SrRuTeO6 [P312]
functional: optB88-vdW
largest spin moment on one atom: 1.468 μB

Ni5AuSn6 [R-3], at 4 GPa
functional: DFT-LDA
density of states within about 0.4 eV of the Fermi level: 0.451 states/eV per atom

chalcopyrite AgAlSe2 [I-42d]
functional: r²SCAN
formation energy: -0.74 eV per atom

K2PbI4 [C2/m]
functional: GGA-PBEsol
lowest optical phonon at the zone centre (negative if imaginary): 35.23 cm⁻¹
mean electronic relative permittivity: 4.383
long-wavelength refractive index (mean over directions): 2.094